Computed values

compound & space group & system & functional & remark & result \\
\hline
bare (111)-oriented platinum surface & - & ordered monolayer of the phosphonic acid C6H7O3P (R-PO(OH)2 → RPO3* + H2, R = phenyl), 3.75 molecules/nm², 1 per cell & rev-vdW-DF2 & this kind of calculation missed its lab check; such tilts were far too large & cant angle of the chains from the surface normal 2 degrees \\
hydroxylated wurtzite ZnO(10-10) with 3.0 singly coordinated (terminal) OH, 3.0 bridging OH and 3.0 H2O per nm² & - & reaction O-H* + Si2Cl6 → O-Si(SiCl3)Cl2* + HCl (first ligand exchange; SiCl3 = trichlorosilyl), surface supercell of 1.34 nm² & rev-vdW-DF2//r2SCAN+rVV10 & not checked against measurements; that state lies past the path's highest saddle & binding energy before reaction (negative if bound) -0.80 eV \\
amorphous In-Ga-O with In:Ga = 3:1 & - & O atom (bonded to 4 In; 3.66 Å from the defect) at interstitial H (charge +1; as a hydroxyl; nearest metals In at 2.4 Å, In at 2.4 Å, In at 2.8 Å, In at 2.9 Å and In at 2.9 Å) & LAK on r2SCAN geometries & such values missed their lab check; a learned potential made the glass; the sign means little, as η is near 1 & C_Q (e²qQ/h) of ¹⁷O -1.64 MHz \\
amorphous In-Ga oxide (In:Ga = 1:2) & - & O atom (bonded to 1 In and 2 Ga; 2.56 Å from the defect) at interstitial H (charge -1; as a hydroxyl; nearest metals Ga at 2.4 Å, Ga at 2.4 Å, Ga at 2.5 Å, In at 2.6 Å and Ga at 3.1 Å) & LAK on r2SCAN geometries & such values missed their lab check; a learned potential made the glass; metals trap two of the electrons, and in HSE06 such forms are almost never as stable as charge +1; includes a lasting rearrangement of the glass & C_Q (e²qQ/h) of ¹⁷O 5.56 MHz \\
H2O on the hfac-covered Rh(111) surface (1.3 hfac nm⁻²) & - & 1.57 nm² cell, hfac: hexafluoroacetylacetonate & rev-vdW-DF2 & - & shortest interfacial O–Rh bond, adsorbate O to surface Rh 2.17 Å; longest oxygen-hydrogen bond length in the adsorbate 0.99 Å \\
zinc-blende GaP & F-43m & Mo on Ga's site, net spin 1 μB at charge 0 and 0 μB at charge -1 & HISS & such values missed their lab check & vertical emission energy for radiative electron capture at charge state 0 0.71 eV; Franck-Condon photoionization energy for electron release from charge -1 0.89 eV; vertical PL energy, valence band hole captured by the defect at q = -1 1.65 eV; vertical photoionisation energy for hole release from charge state 0 1.83 eV \\
HfF4(100) surface with one added formula unit of HfF4 & - & reaction Hf* + 4 F* + 4 Si(CH3)3(OCH3)(g) → Hf(OCH3)4(g) + 4 SiF(CH3)3(g) at the added Hf atom (originally bonded to 6 F), cell area 1.52 nm² & HSE06-D3(BJ)//r2SCAN+rVV10 & r2SCAN+rVV10 missed its lab check on which materials etch & overall reaction energy per atom removed 1.36 eV \\
rearranged form of amorphous HfO2 with F, then modified (added HF: 5.0 per nm²) & - & recoil ejection of HF from the surface, kick along the outward normal to the group HF as a whole, which has 1 F-Hf bond to the surface and whose F lies 2.49 Å below the highest atom, 1.19 nm² cell at 0 K & r2SCAN & not checked against measurements; a learned potential made the glass & neutral HF removal energy at frozen geometry 1.83 eV \\
SiO2 on Si0.5Ge0.5(001) strained to Si & - & Si dangling bond (backed by two Si and one Ge, a model of the Pb1 centre) near the interface, 1.0 Å into the Si0.5Ge0.5 from interface 1, total charge 0, reaction: Si• + HCl → Si-Cl + H & r2SCAN+rVV10 & one path at one site in one model; not checked against measurements & reaction energy 1.31 eV \\
H-passivated Ge(001)-(2×1) & - & reaction SnCl2(g) + H* → SnHCl2* (insertion in a surface bond) at a surface Sn atom next to Ge, surface supercell of 2.56 nm² & transition-state theory on rev-vdW-DF2//r2SCAN+rVV10 & not checked against measurements & log10 of the gas-surface reaction rate in s⁻¹ per free site at a reactant gas pressure of 1 Torr and 300 °C -3.4; log10 of the gas-surface reaction rate in s⁻¹ per free site at a reactant gas pressure of 1 Torr and 400 °C -2.7; log10 of the gas-surface reaction rate in s⁻¹ per free site at a reactant gas pressure of 1 Torr and 500 °C -2.1; log10 k_ads→TS (k in s⁻¹) at 300 °C 2.6; log10 k_ads→TS (k in s⁻¹) at 400 °C 4.1; log10 k_ads→TS (k in s⁻¹) at 500 °C 5.2 \\
silicon (001) (clean, 2x1 reconstruction) & - & gain peak (mostly the symmetric Ge-H stretch of GeH2 bonded to two Ge) in the infrared difference spectrum (after less before, reacting groups only, field normal to the surface, 20 cm-1 line width) of the step Ge2H6(g) → Ge2H5* + H* (at neighbouring atoms of two dimers in one row (bare Si and bare Ge)), simulation cell of 2.4 nm² & r2SCAN+rVV10 & the product may have lower forms & harmonic normal-mode frequency 2123 cm^-1 \\
SiH3SiH2 adsorbed on Si-terminated Mo3Si(110) with 8.9 × 10¹⁴ atoms/cm² of predeposited Si & - & A = 1.35 nm² & RPBE//rev-vdW-DF2 & the same calculation in rev-vdW-DF2 missed its lab check on clean surfaces & formation energy (reference species: SiH4(g), H2(g)) -0.28 eV \\
NbC & #225 & Cr diffusing by the vacancy mechanism, Nb-site substitutional–vacancy pair, vacancy also on the Nb site & PBEsol on r2SCAN geometries & not checked against measurements; the ideal crystal is unstable in this method; activation energies built on it missed their lab check & migration barrier in all three dimensions 4.59 eV; highest saddle-point energy for solute jumps, relative to the most stable solute–vacancy pair 3.17 eV \\
PtAl2 & #225 & C1 (fluorite) structure, pulled along [100] with a hydrostatic tensile preload held at 2 GPa, other stresses relaxed, stress and strain net of the preload & r2SCAN & past the first instability in r2SCAN & d(Al–Al) (most elongated Al–Al bond, tensile strain ε = 40%) 4.149 Å; d(Al–Al) (most elongated Al–Al bond, tensile strain ε = 42.5%) 4.223 Å; d(Al–Al) (most elongated Al–Al bond, tensile strain ε = 45%) 4.297 Å; d(Al–Al) (most elongated Al–Al bond, tensile strain ε = 47.5%) 4.372 Å; d(Al–Al) (most elongated Al–Al bond, tensile strain ε = 50%) 4.446 Å; d(Al–Al) (most elongated Al–Al bond, tensile strain ε = 52.5%) 4.520 Å \\
decomposition of CH3CCHC* to CH2CCHC* and H* on the Sc/Si-terminated (010) surface of ScSi indexed with c < a < b & - & - & harmonic transition-state theory on optB88-vdW//rev-vdW-DF2 & the same calculation in rev-vdW-DF2 missed its lab check on barriers & log10 of the forward rate coefficient in s⁻¹ at 200 °C 1.9; log10 of the forward rate coefficient in s⁻¹ at 300 °C 3.7; log10 of the forward rate coefficient in s⁻¹ at 400 °C 5.1; log10 of the reverse reaction rate per site in s⁻¹ at unit coverages and 300 °C 6.5 \\
near-interface C_O plus H in an a-SiO2/a-InGaZnO4 stack & - & 1.7 Å into the a-InGaZnO4 from interface 1 & HISS & one site in one model; includes a wider rearrangement of the stack; an unsure charge correction; not checked against measurements & E_bind of H (isolated-atom reference, positive = stable against loss of the atom), same charge +5 with and without the atom 4.49 eV \\
amorphous In-Zn oxide (In:Zn = 1:5) & - & O atom (neighbours Zn at 1.96 Å (which has 4 O), Zn at 1.97 Å (4 O), Zn at 2.02 Å (5 O), In at 2.14 Å (6 O)), defect-free, quenched sample 5, 1 eV broadening, energy scale calibrated to ZnO's measured peak & LAK with a full core hole on r2SCAN geometries & such values missed their lab check; a learned potential made the glass & oxygen K-edge photoabsorption onset (defined by σ reaching 0.25 Mb) 532.12 eV; normalized first moment of the O K-edge XAS spectrum over 528–548 eV 538.61 eV; E_peak (O K-edge XAS, peak 1 of 3) 534.7 eV; photon energy of O K-edge absorption peak 2 of 3 537.4 eV; O K-edge XAS peak energy E_peak (3rd of 3) 546.5 eV \\
WCl* → W* + Cl* on Si-terminated tetragonal WSi2(112) with 4.8 preadsorbed I atoms per nm² & - & A = 1.24 nm² & rev-vdW-DF2 & the saddle has no imaginary mode on a rigid slab; the surface itself rearranges; the layer rearranges into a higher form than its reference, and a lower one may exist & length of the breaking W-Cl bond in the transition state 3.82 Å; net Bader charge of the adsorbate at the transition state -0.49 e; ZPVE correction to the forward barrier height 0.00 eV \\
aqueous oxidation of the Ge-Ge bond of GeH3-GeH3 (a cluster model of germanium) by H2O2 with F⁻ & - & concerted oxidation pathway, 3 extra explicit waters, 1 mol L⁻¹ pre-associated etchant & PBE0-D3(BJ)/SMD//B3LYP-D4 & this method missed its lab check & complexation free energy at 25 °C (reactant complex minus separated reactants) 18.9 kJ mol⁻¹; Gibbs energy of the transition state relative to the separated reactants (2 Ge-O bonds form, Ge-Ge breaks, O-O breaks and H transfer, 25 °C) 152.7 kJ mol⁻¹; Gibbs free energy of the product complex relative to the separated reactants at 25 °C -310.7 kJ mol⁻¹ \\
amorphous Ga-Zn-O with Ga:Zn = 2:1 & - & Zn atom (bonded to 5 O; 2.59 Å from the defect) at interstitial H (charge +1; as a hydroxyl; nearest metals Ga at 2.3 Å, Zn at 2.4 Å, Ga at 2.5 Å, Ga at 2.5 Å and Zn at 2.6 Å) & HSE06 on r2SCAN geometries & such values missed their lab check; a learned potential made the glass & QCC C_Q for Zn-67 26.1 MHz \\
Ru(0001), with a quarter layer of O in hcp hollows (2×2) & - & C atom (bonded to H, 2 C and Ru; one of 7 alike) of intact adsorbed Ru(EtCp)2, coverage 0.99 per nm² & PBEsol ΔSCF on r2SCAN+rVV10 geometries & not checked against measurements; the hole is probably overscreened in this small cell & core-level C 1s binding-energy shift (relative to C bonded to H, 2 C and Ru in gaseous Ru(EtCp)2, a mean over 7 such atoms, after adding the adsorbate-free surface's work function) 0.09 eV \\
bare a-Al2O3 & - & ligand transfer O* + NbCl5 → O-NbCl4* + Cl*, which hands Cl to a top Al atom (originally bonded to 3 O), cell area 1.11 nm² & r2SCAN+rVV10 & one patch of a glass that a learned potential made & Bader charge of the reacting O atom at the transition state -1.67 e; Bader charge of the reacting Al atom at the transition state 2.56 e; Bader charge of the reacting Nb atom at the transition state 2.50 e; Bader charge of the reacting Cl atom at the transition state -0.81 e \\
interstitial H in a non-crystalline In-Al-Zn mixed oxide (In:Al:Zn = 3:1:2 by moles of metal) & - & charge state -1, H forms a hydroxyl on an O with two In neighbours (2.17, 2.19 Å), nearest other O 1.75 Å from H & r2SCAN & a learned potential made the glass; this method's wavenumbers just missed their lab check & ν_O-H (harmonic) 3257 cm^-1; O–H distance 0.987 Å; Bader atomic charge of H 0.59 e \\
gaseous In(NHMe)3 & - & name: tris(methylamido)indium & binary-encounter-Bethe (BEB) theory on G0W0 levels//ωB97X-D3(BJ) & not checked against measurements & Maxwellian electron-impact ionization rate coefficient at Te = 2 eV 9.5e-16 m³/s; Maxwellian electron-impact ionization rate coefficient at Te = 3 eV 6.1e-15 m³/s; Maxwellian electron-impact ionization rate coefficient at Te = 5 eV 3.4e-14 m³/s; Maxwellian electron-impact ionization rate coefficient at Te = 10 eV 1.6e-13 m³/s \\